formula  symmetry  case  method  shortest Cs···Cs pair distance d_min [Å]
CsK11Ga12H12  C2/m  middle pair  r2SCAN meta-GGA  4.467